Calculated properties

Task: estimate the transition-state theory on rev-vdW-DF2//r²SCAN+rVV10 result for the etch step (*O)2SiF2 + HCl(g) → (*O)SiClF2 + *OH (HCl breaking the Si-O back bond; once the site has reacted with 1 HF) on (101) α-cristobalite SiO2 bearing 4.9 NH2 groups per nm² (1.63 nm² cell) (remark: r2SCAN+rVV10 missed its lab check on barriers; a proton is already shared or passed in the adsorbed state; the surface is metastable, as it has a lower form).
Answer: base-10 logarithm of the first-order rate constant in s⁻¹ for reaction of the adsorbed reactant at 25 °C -13.9, base-10 logarithm of the first-order rate constant in s⁻¹ for reaction of the adsorbed reactant at 250 °C -2.7 and base-10 logarithm of the first-order rate constant in s⁻¹ for reaction of the adsorbed reactant at 600 °C 3.4

Task: estimate the DFT (r2SCAN) result for an O atom (bonded to 2 In and 1 Zn; to 2 In and 2 Zn without the defect; 2.56 Å from the defect) at an O vacancy (charge +2; the missing O was bonded to 4 In and 1 Zn; nearest metals Zn at 2.3 Å, In at 2.4 Å, In at 2.4 Å, In at 2.5 Å and In at 2.8 Å) in amorphous indium-zinc oxide (2:1 In:Zn) (remark: not checked against measurements; a learned potential made the glass; includes a lasting rearrangement of the glass; without the cell's charged background, about 0.2 eV higher per unit of positive charge; with the core hole its sign may differ).
Answer: initial-state O 1s core-level binding energy shift relative to the O average in the defect-free film 0.02 eV and initial-state ΔBE(O 1s) vs. the same atom without the defect -0.09 eV

Task: estimate the PBE0-D3(BJ)//ωB97X-D3(BJ) result for the gas-phase dissociative ionization e⁻ + LaH(OiPr)2 → LaH(OiPr) + OiPr⁺ (rearranged) + 2 e⁻ (remark: not checked against measurements).
Answer: E_th (thermochemical, 0 K) 10.30 eV

Task: estimate the binary-encounter-Bethe (BEB) theory on G0W0 levels//ωB97X-D3(BJ) result for gaseous RuI3 (name: ruthenium triiodide) (remark: not checked against measurements).
Answer: peak total electron-impact ionisation cross-section 22.3 Å² and electron kinetic energy at the ionisation cross-section peak (E_peak) 57 eV

Q: What does hybrid DFT (HSE06) give for N on O's site near the interface of SiO2 on the polar faces of GaN (6.0 Å into the amorphous SiO2 from interface 2, the N face, (000-1), of GaN against SiO2, at a site bonded to 2 Si) (remark: one site in one model)?
A: The net spin magnetic moment in charge state 0 is 1 μ_B, the minimum bond length at the N atom (N–Si bond), charge state 0 is 1.711 Å, the IAO atomic charge of N for the defect in charge state 0 is -0.80 e and the largest Hirshfeld-projected spin on any one atom, an N atom, charge state 0 is 0.77 μ_B.

Task: estimate the HSE06 ΔSCF on r²SCAN+rVV10 geometries result for a C atom (in C5HF6O2, which has no bond to the surface; bonded to O and 2 C; one of 2 alike) of reacted hexafluoroacetylacetone (enol) (split into C5HF6O2 (with no bond to the surface) and H (on O)) on hydroxyl-terminated α-Al2O3(0001) at a bridging OH coverage of 15.3 nm⁻² (coverage 0.73 per nm²) (remark: not checked against measurements; other products may be lower; less sure, as electrons probably drifted into a level that the hole pulls down).
Answer: core-level C 1s binding-energy shift (relative to C bonded to O and 2 C in gaseous Hhfac, a mean over 2 such atoms) -2.75 eV

Task: estimate the hybrid DFT (HSE06) result for chlorine interstitial (Cl_i) in a-In-Ga-Zn-O with In:Ga:Zn = 1:1:2 (at a site where it rests at charge -1 as a chloride ion, with Cl bonded to Zn at 2.42 Å, Ga at 2.54 Å, Zn at 2.61 Å, Fermi level at the conduction band minimum, against ½Cl2) (remark: a learned potential made the glass; not checked against measurements; one site in one model; includes a lasting rearrangement of the glass).
Answer: ΔE_f (charge -1) -0.68 eV

Q: What does hybrid DFT (HSE06) give for a complex of a substitutional gold atom and lithium at an interstitial site in diamond cubic silicon (charge +1, spin 3/2, about C3v symmetry, nucleus: Si with 4 Si at 2.36 Å, 5.96 Å from the atom with the most spin, mean of 6 alike) (remark: the ground state is unsure; the isotropic part lacks core polarization)?
A: The isotropic hyperfine interaction with the ²⁹Si nucleus is -5.79 MHz and the ²⁹Si anisotropic HFCC A_aniso (A∥ = A_iso + 2A_aniso) is -1.55 MHz.

Task: estimate the DFT (PBEsol) result for cation-codoped polar orthorhombic HfO2 containing Y (6.25% of cation sites) and Ta (6.25% of cation sites) (clamped to the polar phase's (001) plane at 0% biaxial strain, in its own lowest orientation, one quasi-random Hf28Y2Ta2O64 cell) (remark: not checked against measurements).
Answer: shortest pseudocubic lattice parameter 5.029 Å, intermediate pseudocubic lattice parameter 5.053 Å and long-axis lattice parameter of the pseudocubic cell 5.235 Å

Q: What does HSE06 on r²SCAN+rVV10 geometries give for w-ZnO:Cd with Cd at 25% of cation sites ((0001) film at +2% biaxial strain, one quasi-random Zn36Cd12O48 cell, lowest unconstrained path found for polarization reversal in 48 formula units) (remark: not checked against measurements)?
A: The polarization reversal barrier is 46.9 meV per formula unit.

Task: estimate the HISS result for a nickel substitutional on titanium in rutile titanium dioxide in P42/mnm, #136 (net spin 1 μB at charge -1 and 2 μB at charge -2) (remark: depends on the cell's size; the host also self-traps holes; such values missed their lab check).
Answer: vertical photoionisation energy for hole release from charge state -1 2.45 eV

Q: What does r²SCAN+rVV10 give for polar orthorhombic (Pca21) HfO2 with La on 6.25% of the cation sites and compensating vacancies on 1.56% of the O sites ((111) film at -3% biaxial strain, one quasi-random Hf30La2O63 cell, uniform polarization reversal with the polar and spacer layers swapping roles) (remark: not checked against measurements)?
A: The polarization reversal barrier is 60.4 meV per formula unit, the energy of the polarization-reversed state with respect to the starting state, for a fixed dopant arrangement is 36.0 meV per formula unit, the P_sp (half the switching charge along c) is 53.1 μC cm⁻² and the out-of-plane spontaneous polarization is 32.0 μC cm⁻².

Task: estimate the PBE0-D3(BJ)/SMD//B3LYP-D4 result for NH4⁺-assisted Al–N cleavage by aqueous HF2⁻ in the Al(OH)2(H2O)-NHAl(OH)2(H2O) model of AlN (3 further explicit waters, etchant at 1 mol/L, its parts already together, a path on which the metal first binds the new group) (remark: this method missed its lab check; includes the metal's uptake of water; the metal may hold too few waters; forms with a further bridge, which can be much lower, were left out).
Answer: first transition-state free energy referenced to the reactants at infinite separation (aluminum–fluorine bond formation, 25 °C) 6.9 kJ/mol, Gibbs free energy of TS2 (Al–F bond formation) relative to the separated reactants at 25 °C -15.4 kJ/mol and G_rel of intermediate 2 after coordination of a new non-water ligand to the metal and before bond cleavage (25 °C, reference: separated reactants) -66.9 kJ/mol

Q: What does rev-vdW-DF2 on r²SCAN+rVV10 geometries give for the reaction Hf-O + CH3OH → Hf-OCH3 + H-O of one molecule with one Hf-O bond in HfSiO4 with an amorphous structure (at one 2 Å bond picked for a low transition state, with the attacked Hf bonded to 6 O, and the leaving O to 1 Si and 1 Hf at an angle of 164° to the bond) (remark: not checked against measurements; a learned potential made the glass; other bonds change too; the search is unsure in glasses with a metal)?
A: The insertion energy of the intact molecule from the gas phase to a site beside the bond in the empty glass is -0.70 eV.

Task: estimate the r²SCAN ΔSCF on r²SCAN+rVV10 geometries result for a Sn atom (in C2H7OSn; bonded to O and 2 C, and to O of the surface) of the adsorbed product of the step O-SnMe3* + H2O → O-SnMe2(OH)* + CH4 (earlier: SnMe4 binds at O-H and loses Me as CH4) on (0001) face of wurtzite-structure ZnO after hydroxylation, carrying 5.6 OH bridges per nm² (coverage 0.92 per nm²) (remark: its lab check passed, but had no case like this; the slab has an unscreened polarization field; the slab's own field lowers the top's lines by roughly 0.2 eV against the substrate's; its calibration, in a metal, may not carry over; the product may have lower forms).
Answer: Sn 3d5/2 BE (vs. E_vac of the adsorbate-free surface, one-point calibration to experiment) 489.95 eV

Q: What does r²SCAN+rVV10//rev-vdW-DF2 give for Si-terminated HfSi(210) (lattice constants b < c < a) with adsorbed SiCl2N(CH3)2 (remark: the same calculation in rev-vdW-DF2 missed its lab check; some starts fell apart, so it may be short-lived)?
A: The ΔE_f (references: CH4(g), NH3(g), SiH4(g), HCl(g), H2(g)) is -2.05 eV.